Computed values

r2SCAN meta-GGA run on tetragonal LaIr2Si2(105) in I4/mmm finished: work function = 3.49 eV
r²SCAN+rVV10 run on α-CoSn3 finished: mean atomic volume = 20.6 Å3/atom